Simulation summary

amorphous SiOC (9 at.% C, no H, modeled as Si42C10O64), one Ne atom, bottleneck of one cell, ring = 10 Si + 1 C + 9 O, d(bottleneck center–nearest atom) = 2.34 Å in the unperturbed host, guest–host d_min = 2.43 Å for Ne···O by transition-state theory on r²SCAN+rVV10 (remark: not checked against measurements; the glass is a bond-switching model; uncertain by an order of magnitude or more; a real film may be far more permeable) → log10 permeability coefficient (mol m⁻¹ s⁻¹ Pa⁻¹) for that cell at 25 °C, dilute gas -16.5, log10 permeability coefficient (mol m⁻¹ s⁻¹ Pa⁻¹) for that cell at 200 °C, dilute gas -15.4, log10 permeability coefficient (mol m⁻¹ s⁻¹ Pa⁻¹) for that cell at 400 °C, dilute gas -14.9, log10 permeability coefficient (mol m⁻¹ s⁻¹ Pa⁻¹) for that cell at 900 °C, dilute gas -14.2
hydrogenated amorphous carbon (a-C:H, 36 at.% H, C96H54 cell), one NO molecule by transition-state theory on r²SCAN on r²SCAN+rVV10 geometries (remark: not checked against measurements; the glass is a bond-switching model; the search can miss sites where the gas takes an electron or reacts; uncertain by an order of magnitude or more; a real film may be far more permeable; in some cells a lower path may be missing, or the barrier is only a lower bound for its path, or the gas reacts beyond the saddle) → log10 of the permeability coefficient in mol/(m·s·Pa) at infinite dilution and 200 °C, median over 5 simulation cells -32.0, log10 of the permeability coefficient in mol/(m·s·Pa) at infinite dilution and 400 °C, median over 5 simulation cells -27.1
normal-density amorphous SiO2 generated by bond switching, one N2 molecule, diffusion bottleneck of a single cell, in an Si7O7 ring, centered 2.38 Å from the closest atom of the guest-free glass, closest contact d(N–O) = 2.55 Å by transition-state theory on r²SCAN+rVV10 (remark: this method missed its lab check on average over such films; the glass is a bond-switching model; uncertain by an order of magnitude or more; this model of silica is too open, and so too permeable) → log10 permeability coefficient (mol m⁻¹ s⁻¹ Pa⁻¹) for that cell at 25 °C, dilute gas -25.7, log10 permeability coefficient (mol m⁻¹ s⁻¹ Pa⁻¹) for that cell at 200 °C, dilute gas -21.8, log10 permeability coefficient (mol m⁻¹ s⁻¹ Pa⁻¹) for that cell at 400 °C, dilute gas -19.8, log10 permeability coefficient (mol m⁻¹ s⁻¹ Pa⁻¹) for that cell at 900 °C, dilute gas -17.6
HfAl2O5 in non-crystalline form, one H2O molecule by transition-state theory on PBE0-D3(BJ) on r²SCAN+rVV10 geometries (remark: not checked against measurements; a learned potential made the glass; for the intact gas, which may also react with the glass; may be too low, as a cell with no path isn't counted; uncertain by an order of magnitude or more; a real film may be far more permeable; in some cells the gas reacts beyond the saddle) → log10 of the permeability coefficient in mol/(m·s·Pa) at infinite dilution and 200 °C, median over 2 simulation cells -35.1, log10 of the permeability coefficient in mol/(m·s·Pa) at infinite dilution and 400 °C, median over 2 simulation cells -29.6